Compound, Space group, System, Functional, Remark, Result, experimental value
tetragonal Cu2LaP2, "I4/mmm, #139", "(100) surface, 11.6 Å film", HSE06 hybrid DFT, -, calculated band gap 0.00 eV, -
Au5La4Ca, -, "(110) surface slab, about 10 Å thick ({110} on the underlying cubic axes)", r2SCAN meta-GGA, -, average DOS within approximately ±0.2 eV of the Fermi level 0.771 states/eV per atom, -
monoclinic Al6GaInSb8, "Cm, #8", -, BEEF-vdW, -, hole effective mass (harmonic mean over directions) 0.118 m0; excess enthalpy over a mechanical mixture of P3m1 InAl3Sb4 and P3m1 GaAl3Sb4 -0.084 meV per atom, -
AgFeO2, C2/c, "(001) surface, 5.0 Å film", CHGNet 0.3.0 (machine-learned potential), -, surface formation energy 0.36 J m⁻², -
orthorhombic Ti6O, "Cmmm, #65", "(010) surface, 4.1 Å film", SevenNet-l3i5 (machine-learned potential), -, surface formation energy 1.53 J m⁻², -
RbLiZnO2, I-4m2, "(100) surface, 3.5 Å film", r2SCAN meta-GGA, -, surface formation energy 0.59 J m⁻², -
AlV2C MAX phase, -, "molybdenum at the aluminum position (Mo_{Al}), 1 in 8", r²SCAN+rVV10, -, average DOS within approximately ±0.4 eV of the Fermi level 0.552 states/eV per atom, -
tetragonal GaRh2LaGe, "I4mm, #107", "neutral antisite germanium on the rhodium sublattice (Ge_{Rh}), 25-atom cell", r²SCAN+SOC, -, average DOS within approximately ±0.4 eV of the Fermi level 0.531 states/eV per atom, -
trigonal In3Ni2, "P-3m1, #164", "(11-20) surface, 4.4 Å film", r2SCAN meta-GGA, -, surface formation energy 1.05 J m⁻², -
tetragonal Y2La3Mg, "P4/mmm, #123", "(101) surface, 10.6 Å film", r2SCAN meta-GGA, -, average DOS within approximately ±0.2 eV of the Fermi level 1.316 states/eV per atom, -
A15 SnV3, "Pm-3n, #223", "arsenic at the tin position (As_{Sn}), 1 in 8", PET-MAD-S 1.6 (machine-learned potential), -, ΔE_sub -1.62 eV, -
rhombohedral Al2Ag4Mg, "R-3m, #166", -, GGA-PBEsol, -, average DOS within approximately ±0.2 eV of the Fermi level 0.265 states/eV per atom; Hill-averaged shear modulus GH 26.82 GPa; VRH-averaged elastic modulus E 71.93 GPa; elastic tensor component C11 163.5 GPa; elastic tensor component C12 71.40 GPa; elastic tensor component C13 59.30 GPa, -
cubic HgTe, "F-43m, #216", "tin at the tellurium position (Sn_{Te}), 1 in 16", GGA-PBEsol, doubtful, ΔE_sub 1.07 eV, -
orthorhombic ordered W0.5Mo0.5S2, "Cmm2, #35", "free-standing 2D crystal, 4 layers", HSE06+D3(BJ), -, E_vac − E_CBM 4.08 eV, -
tetragonal ordered Si0.5Ge0.5, "P4122, #91", -, GGA-PBEsol, -, calculated largest gap near EF 0.326 eV; calculated gap between the highest occupied and lowest unoccupied levels 0.326 eV, "Si0.5Ge0.5 (alloy, amorphous): optical gap = 1.45 eV (film, hydrogenated a-Si,Ge:H, about 50 at.% Ge, glow discharge, Tauc plot)"
orthorhombic SnAuCa4N2, "Amm2, #38", "(010) surface, 8.7 Å film", HSEsol, doubtful: it includes the strain energy of another functional's geometry, surface formation energy 1.19 J m⁻², -
Bi5SbSe2Te7, P1, "neutral Bi-on-Te antisite (site 6 of 7), 30-atom cell, from the pure elements", rVV10, -, formation energy E_f 1.20 eV, -
Ba3Au4Cu2, C2/m, "(001) surface, 8.7 Å film", SOGGA, doubtful: it includes the strain energy of another functional's geometry, surface formation energy 0.56 J m⁻², -
AgSbF4, P4/mmm, -, r2SCAN meta-GGA, -, volume per atom 14.5 A^3/atom, -
tetragonal Zn2CuPd3, "P4/mmm, #123", "neutral vacancy on the copper sublattice (V_{Cu}), 24-atom cell", GGA-PBEsol, -, average DOS within approximately ±0.4 eV of the Fermi level 0.282 states/eV per atom, -
trigonal Zn2BeSeTe2, "P3m1, #156", "(11-20) surface, 10.2 Å film", GGA-PBEsol, -, surface formation energy 0.35 J m⁻², -
trigonal VNb2CN2, "P3m1, #156", "fluorine at the carbon position (F_{C}) (6-fold site), 1 in 8", r2SCAN meta-GGA, -, average DOS within approximately ±0.4 eV of the Fermi level 0.384 states/eV per atom, -
trigonal CoBr2, "P-3m1, #164", "free-standing 2D crystal, 1 layer", LDA+U, -, magnetic moment 1.00 μB/atom, -
monoclinic Zn3Cd3S2Se4, "Cm, #8", "mercury at the zinc position (Hg_{Zn}) (site 2 of 3), 1 in 9", r²SCAN+SOC, doubtful: it includes the strain energy of another functional's geometry, ΔE_sub 1.22 eV, -
monoclinic Co2La2Ge2N, "C2/m, #12", -, HSE06 hybrid DFT, -, calculated band gap 0.00 eV, -
monoclinic Zr3Sc2C4, "C2/m, #12", "(110) surface, 12.5 Å film", HSE06 hybrid DFT, -, work function Φ 3.51 eV, -
tetragonal Ir2Ti2Y, "I4/mmm, #139", -, SevenNet-l3i5 (machine-learned potential), doubtful: it relaxed to a cell whose proportions differ from the given one's by over 8%, wavenumber of the lowest-lying optical phonon at the Brillouin zone centre (negative if imaginary) 63.74 cm⁻¹, -
monoclinic Ac2GeI2, "C2/m, #12", -, rev-vdW-DF2, -, calculated band gap 0.40 eV, -
triclinic Pd2CoGe5Sb3, "P1, #1", -, r2SCAN meta-GGA, -, ρ 7.534 g/cm³; mean nearest-neighbour distance 2.471 angstrom; lattice constant a 5.107 angstrom; b lattice parameter 6.289 angstrom; lattice parameter c 7.498 angstrom; mean Sb NN distance 2.457 angstrom, -
monoclinic Al2In3P4As, "C2, #5", -, HSE06 hybrid DFT, doubtful: it includes the strain energy of another functional's geometry, formation energy -0.48 eV/atom, -
monoclinic PtSnTi2Se8, "C2/m, #12", "free-standing 2D crystal, 1 layer", HISS, -, E_vac − E_CBM 5.12 eV, -
D019 Co3W, "P63/mmc, #194", "gallium at the cobalt position (Ga_{Co}), 5.56% Ga", GGA-PBEsol, "doubtful: the cells may be in different spin or electronic states, so their differences needn't come from the stated change", average DOS within approximately ±0.4 eV of the Fermi level 0.837 states/eV per atom, -